v2-sregTM gives a 2D sheet of PbZnSeTe (two layers, parallel, Se over Zn) a calculated band gap of 1.1 eV. GGA-PBEsol gives orthorhombic V3Ru intermetallic (#63) a calculated band gap of 0.0 eV.